{"compound": "Cs₂S₃", "space_group": "Cmc2₁", "system": "(100) face, t_film = 3.9 Å", "method": "DFT-PBE", "electron affinity [eV]": 2.72}
{"compound": "GeNiSi", "system": "slab model of the (110) surface, ~8 Å thick, outermost Si replaced by Fe", "method": "DFT-PBEsol", "net moment [μB/atom]": 0.51}
{"compound": "AlVTe₄", "space_group": "P2/m", "system": "two-dimensional crystal, 1-layer", "method": "DFT (LDA)", "work function [eV]": 5.12}
{"compound": "Ti₃VO₈", "space_group": "Cm", "method": "HSE03", "largest spin moment on one atom [μB]": 0.752}
{"compound": "HfZrCN", "space_group": "R3m", "method": "DFT-r2SCAN", "remark": "doubtful: it includes the strain energy of another functional's geometry", "energy of formation [eV/atom]": -1.57}
{"compound": "Ta₂ZrN₃", "space_group": "P6̄2m", "system": "(101̄0) face, t_film = 13.7 Å", "method": "DFT-r2SCAN", "work function [eV]": 4.79}
{"compound": "Bi4SeS3Cl4", "space_group": "Pm", "method": "DFT (LDA)", "remark": "doubtful: it includes the strain energy of another functional's geometry", "energy of formation [eV/atom]": -0.78}
{"compound": "InSb₃Te₆", "space_group": "Cm", "system": "two-dimensional crystal, N = 2 layers", "method": "PBE+D3(BJ)", "calculated band gap [eV]": 0.19}
{"compound": "TiTaNbC3", "space_group": "P3m1", "system": "(11-20) surface, 6.2 Å film", "method": "DFT-r2SCAN", "calculated band gap [eV]": 0.00}
{"compound": "PbF4", "space_group": "I4/mmm", "method": "DFT (LDA)", "remark": "doubtful", "hole mass (harmonic mean over directions) [m_e]": 3.433}
{"compound": "InGaAsBi", "space_group": "R3m", "method": "DFT-PBEsol", "remark": "doubtful", "elastic constant C44 [GPa]": 20.38, "Poisson's ratio (Hill average)": 0.308, "longitudinal speed of sound in a polycrystal [km/s]": 3.407, "transverse speed of sound in a polycrystal [km/s]": 1.796, "elastic Debye temperature [K]": 192.8}
{"compound": "SnPb2GeSi8", "space_group": "Cm", "method": "DFT-PBE", "energy of formation [eV/atom]": 0.26}
{"compound": "AgGaSeTe", "space_group": "P3m1", "system": "(11-20) surface, 5.8 Å film", "method": "PBE+D3(BJ)", "remark": "doubtful: it includes the strain energy of another functional's geometry", "surface energy [J/m2]": 0.21}
{"compound": "L12-ordered Fe₃Pt", "system": "neutral interstitial O (Oᵢ), iron-rich, 32 atoms/cell", "method": "DFT-PBEsol", "defect formation energy [eV]": -1.81}
{"compound": "BaCoNiAs₂", "space_group": "I4̄m2", "system": "(100) face, t_film = 4.0 Å", "method": "DFT-PBEsol", "remark": "doubtful: it includes the strain energy of another functional's geometry", "surface energy [J/m2]": 1.00}
{"compound": "ScTi₃N₄", "space_group": "Pm3̄m", "method": "DFT-PBE", "density of states within about 0.4 eV of the Fermi level [states/eV per atom]": 0.382, "highest zone-centre vibration of the computed cell [cm⁻¹]": 617.9}
{"compound": "In₅Al₂P₇", "space_group": "R3m", "system": "neutral interstitial O (Oᵢ), 42 atoms per supercell, pure elements as reference", "method": "r2SCAN+D3(BJ)-ATM", "remark": "doubtful: it includes the strain energy of another functional's geometry", "defect formation energy [eV]": -2.52}
{"compound": "Mg₂TiGeO₆", "space_group": "R3", "method": "DFT-PBEsol", "hole mass (harmonic mean over directions) [m_e]": 1.541, "highest zone-centre vibration of the computed cell [cm⁻¹]": 693.8, "energy of mixing from MgTiO3 and MgGeO3 in the R-3 structure [meV/atom]": 25.17}
{"compound": "ZrTiSe2Te2", "space_group": "P2/m", "system": "neutral Zr-on-Ti antisite, under -0.8% of biaxial strain in the (001) plane (on the ordered crystal's own axes), 24-atom cell", "method": "DFT (LDA)", "density of states within about 0.4 eV of the Fermi level [states/eV per atom]": 0.332}
{"compound": "Sn₂SSeTe₂", "space_group": "P3m1", "system": "I substituting for Te (I_Te) (site 1 of 2), 1/8 substitution", "method": "MACE-MPA-0 (machine-learned potential)", "remark": "doubtful: it includes the strain energy of another functional's geometry", "substitution energy [eV]": -0.54}
{"compound": "alumotantite (AlTaO₄)", "system": "(010) face, t_film = 5.6 Å", "method": "DFT-PBEsol", "electron affinity [eV]": 3.10}
{"compound": "wurtzite InP", "system": "(101̄0) face, t_film = 3.6 Å", "method": "revPBE+D3(BJ)", "remark": "doubtful: it includes the strain energy of another functional's geometry", "surface energy [J/m2]": 0.70, "observed": "InP (F-43m): surface energy = 0.86 J/m² (single crystal, (110) face, indentation bend fracture)"}
{"compound": "SnPt3S6Se2", "space_group": "P3m1", "system": "Cl substituting for Se (site 2 of 2), 1 in 6", "method": "DFT (LDA)", "calculated gap between filled and empty levels [eV]": 0.000}
{"compound": "MoSeTe", "space_group": "Cm", "method": "DFT-r2SCAN", "remark": "doubtful", "mean electron mass [m_e]": 0.62}